DFT results

HZO (space group P21), point defect S_O, chemically ordered alloy, host site 2a with 2 Zr/1 Hf/1 O coordination, d_avg = 2.21 Å
functional: DD-RSH-CAM
remark: an unsure finite-size correction; a charge may not be stable
transition level (6+/2+) above E_v: 2.27 eV
transition level (6+/2+) below E_c: 4.45 eV

zinc blende AlN with Be on 25% of the cation sites and Hf on 25% of the cation sites, stress-free, one quasi-random Al24Be12Hf12N48 cell
functional: r²SCAN+rVV10
mean Al charge state from Bader partitioning, positive for electron loss: 2.48 e
mean Hf charge state from Bader partitioning, positive for electron loss: 2.29 e
mean Be charge state from Bader partitioning, positive for electron loss: 1.73 e
mean N charge state from Bader partitioning, positive for electron loss: -2.25 e